| Crystal | Space group | Method | Remark | Result |
|---|---|---|---|---|
| YbCaBr4 | C2/m | r2SCAN+rVV10 | - | volume 31.8 Å³ per atom |
| TmAsSe | Pnma | DFT (r2SCAN) | - | electrons per atom (filled shells, Tm 5d) 2.0; electrons per atom (filled shells, As 4s) 1.7; band centre from the Fermi level (filled shells, As 4s) -10.90 eV; electrons per atom (filled shells, As 4p) 3.4; electrons per atom (filled shells, Se 4p) 4.6; band centre from the Fermi level (filled shells, Se 4p) -2.89 eV |
| LaMgZn2Ga2 | P-3m1 | DFT (r2SCAN) | - | field gradient Vzz (Ga) 6.26 ×10²¹ V/m²; field gradient's asymmetry (Ga) 0.00; quadrupole coupling size (Ga) 25.9 MHz; highest NQR line (Ga) 12.9 MHz |
| NpICl3 | P21/m | r2SCAN+rVV10 | - | magnetic moment 0.00 μB per atom |
| La2Pd3AuZn4 | P-4m2 | DFT (r2SCAN) | - | formation energy -0.65 eV per atom |
| Ga2CuTi | P4/mmm | DFT (r2SCAN) | - | interband ε2 (3 eV) 13; interband ε2 (5 eV) 14 |
| TaBa2TlO6 | I4/m | DFT (r2SCAN) | - | distance to the next valence band 0.00 eV |
| AgScY2O | P4/mmm | DFT (r2SCAN) | metallic, and in good metals electrons carry most of the heat | bulk over shear modulus 1.74; longitudinal sound speed 5.27 km/s; transverse sound speed 3.01 km/s; mean sound speed 3.34 km/s; Debye temperature 367 K; minimum lattice thermal conductivity 0.86 W/(m K) |